Relaxed structures from a DFT study of the gas-phase abstraction Ru(EtCp)2 + F → Ru(cyclo[C(CHCH3)CHCHCHCH])(EtCp) + HF

They can include metastable forms and fragments. Learned potentials proposed many of the starting structures.

The products' complex (14 C, 1 F, 18 H and 1 Ru atoms, doublet), relaxed in ωB97X-D3(BJ):
34
pbc="F F F"
Ru 0.395 -0.435 -0.583
C -1.032 -0.754 3.195
H -1.778 -1.275 3.811
H -0.352 -0.209 3.876
H -1.564 0.018 2.604
C -0.289 -1.697 2.307
H 0.981 -2.403 -1.948
H -0.59 -2.746 2.246
C 0.755 -1.251 1.434
C 1.448 -2.043 0.446
H 1.303 -3.111 0.283
C 2.401 -1.211 -0.224
H 3.101 -1.535 -0.994
C 2.29 0.109 0.315
H 2.886 0.972 0.02
C 1.271 0.094 1.318
H 0.956 0.944 1.921
C -0.329 3.278 -0.095
H -0.619 4.108 0.568
H -0.071 3.714 -1.074
H 0.58 2.81 0.312
C -1.457 2.257 -0.219
H -2.346 2.742 -0.661
H -1.764 1.911 0.781
C -1.109 1.052 -1.053
C -0.155 0.989 -2.124
H 0.484 1.804 -2.458
C -0.185 -0.328 -2.681
H 0.408 -0.683 -3.523
C -1.162 -1.09 -1.958
H -1.437 -2.126 -2.153
C -1.73 -0.238 -0.96
H -2.502 -0.517 -0.243
F 1.21 -3.15 -2.483

The reactants' complex (14 C, 1 F, 18 H and 1 Ru atoms, doublet), relaxed in ωB97X-D3(BJ):
34
pbc="F F F"
Ru -0.233 -0.45 0.129
C 2.786 -0.907 -1.809
H 3.656 -0.683 -2.446
H 2.584 -1.988 -1.889
H 1.917 -0.356 -2.197
C 3.048 -0.479 -0.366
H 3.204 0.608 -0.336
H 3.967 -0.961 0.016
C 1.921 -0.798 0.574
C 1.407 0.083 1.59
H 1.723 1.115 1.722
C 0.344 -0.558 2.265
H -0.259 -0.138 3.068
C 0.192 -1.863 1.685
H -0.537 -2.613 1.987
C 1.184 -2.016 0.661
H 1.33 -2.901 0.043
C -1.974 2.52 1.335
H -2.137 3.579 1.585
H -0.979 2.226 1.7
H -2.733 1.931 1.876
C -2.048 2.303 -0.174
H -1.253 2.885 -0.663
H -3.017 2.662 -0.565
C -1.867 0.871 -0.592
C -1.134 0.432 -1.75
H -0.555 1.089 -2.394
C -1.166 -0.979 -1.812
H -0.682 -1.605 -2.559
C -1.946 -1.44 -0.697
H -2.17 -2.48 -0.463
C -2.398 -0.294 0.037
H -3.018 -0.316 0.933
F 0.844 1.521 -0.495

The products' complex (14 C, 1 F, 18 H and 1 Ru atoms, doublet), relaxed in ωB97X-D3(BJ):
34
pbc="F F F"
Ru 0.426 0.065 -0.893
C 1.802 -0.848 2.583
H 1.668 -0.865 3.676
H 2.814 -1.227 2.369
H 1.758 0.198 2.244
C 0.733 -1.688 1.888
H 0.823 -2.74 2.215
H -0.271 -1.356 2.198
C 0.801 -1.652 0.384
C 1.957 -1.388 -0.424
H 2.947 -1.122 -0.054
C 1.592 -1.524 -1.802
H 2.253 -1.389 -2.657
C 0.209 -1.879 -1.856
H -0.366 -2.087 -2.758
C -0.278 -1.959 -0.508
H -1.292 -2.224 -0.21
C -2.616 1.309 1.538
H -3.686 1.18 1.755
H -2.259 2.187 2.107
H -2.081 0.432 1.95
C -2.364 1.455 0.073
H -1.769 -0.46 -1.974
H -3.176 1.302 -0.641
C -1.046 1.668 -0.445
C 0.163 1.839 0.325
H 0.219 1.859 1.412
C 1.256 2.033 -0.577
H 2.292 2.217 -0.295
C 0.75 1.953 -1.913
H 1.332 2.068 -2.826
C -0.655 1.707 -1.84
H -1.338 1.637 -2.686
F -2.601 -0.703 -2.357

The reactants' complex (14 C, 1 F, 18 H and 1 Ru atoms, doublet), relaxed in ωB97X-D3(BJ):
34
pbc="F F F"
Ru 0.37 -0.041 -0.969
C -2.403 1.455 1.67
H -1.829 2.218 2.221
H -1.948 0.467 1.833
H -3.421 1.442 2.089
C -2.444 1.744 0.173
H -2.888 2.74 -0.014
H -3.072 0.999 -0.333
C -1.1 1.736 -0.49
C -0.86 1.573 -1.893
H -1.629 1.393 -2.643
C 0.535 1.75 -2.142
H 1.021 1.743 -3.118
C 1.177 1.924 -0.873
H 2.242 2.088 -0.706
C 0.161 1.889 0.143
H 0.329 2.015 1.211
C 1.079 -1.228 2.547
H 0.707 -0.217 2.316
H 0.732 -1.498 3.556
H 2.18 -1.191 2.575
C 0.566 -2.226 1.513
H 0.919 -3.243 1.763
H -0.534 -2.247 1.527
C 0.969 -1.911 0.101
C 2.108 -1.178 -0.35
H 2.879 -0.738 0.28
C 2.039 -1.091 -1.78
H 2.762 -0.593 -2.426
C 0.877 -1.816 -2.217
H 0.549 -1.944 -3.248
C 0.246 -2.334 -1.066
H -0.709 -2.853 -1.043
F -1.608 -0.826 -0.206
